Calculations on the (S_O + S_O) complex in monoclinic hafnium(IV) oxide (P21/c) (charge -1, spin 1/2, on the O site with 3 Hf at a mean 2.08 Å and the O site with 3 Hf at a mean 2.08 Å, about C1 symmetry, nucleus: Hf with 7 O at 2.07 to 2.29 Å, 3.09 Å from the atom with the most spin) with hybrid DFT (HSE06) (remark: hardly checked against measurements for such a metal; the orbital term is left out, and may be large; the isotropic part lacks core polarization) yield a principal ¹⁷⁷Hf hyperfine value (smallest in size) of -1.02 MHz, a principal ¹⁷⁷Hf hyperfine value (middle in size) of -16.3 MHz and a principal ¹⁷⁷Hf hyperfine value (largest in size) of -21.5 MHz.